GaSb (gallium antimonide) (space group F-43m), primary knock-on antimony atom, primary knock-on atom with 4 bonds to Ga, given 11.9 eV of kinetic energy along [0.32 -0.48 1], 26° from head-on with a bonded neighbor, aimed 1.2 Å wide of the Ga atom 2.4 Å ahead, one 144-atom simulation at 0 K; r2SCAN molecular dynamics; recoil atom kinetic energy after 7.81 fs 11.28 eV; recoil atom kinetic energy after 10.47 fs 10.74 eV; recoil atom kinetic energy after 16.02 fs 9.06 eV; recoil atom kinetic energy after 25.61 fs 5.48 eV; recoil atom kinetic energy after 33.56 fs 3.69 eV; recoil atom kinetic energy after 52.68 fs 2.25 eV
GaN (gallium nitride) (space group P63mc), primary knock-on nitrogen atom, wurtzite, coordinated by 4 Ga, 192-atom supercell at 0 K, recoil direction about 3° from [000-1] and 3° from the direction to a bonded neighbor, impact parameter 0.1 Å with the Ga atom 1.9 Å ahead, single trajectory at a recoil energy of 74 eV; r2SCAN molecular dynamics (remark: the pseudopotentials are a few % off in the closest collision); recoil atom kinetic energy after 2.47 fs 55.94 eV; recoil atom kinetic energy after 3.59 fs 20.01 eV; recoil atom kinetic energy after 5.45 fs 13.80 eV; recoil atom kinetic energy after 8.07 fs 35.54 eV; recoil atom kinetic energy after 11.61 fs 32.50 eV; recoil atom kinetic energy after 17.51 fs 29.56 eV
Sb2Te3 (antimony telluride), primary knock-on tellurium atom, tetradymite structure, site with 3 Sb neighbours, 140 atoms, T = 0 K, r2SCAN+rVV10 lattice, knock-on along [0.68 -1 0.32 0.05] at 28° to the closest bond direction, path passing 1.2 Å from the Te atom 4.1 Å ahead, one run, E_PKA = 18.8 eV; r2SCAN molecular dynamics; recoil atom kinetic energy after 80.44 fs 1.96 eV; recoil atom kinetic energy after 116.43 fs 0.76 eV; recoil atom kinetic energy after 180.17 fs 0.17 eV; recoil atom kinetic energy after 262.5 fs 0.35 eV; recoil atom kinetic energy after 397.5 fs 0.43 eV; recoil atom kinetic energy after 592.5 fs 0.18 eV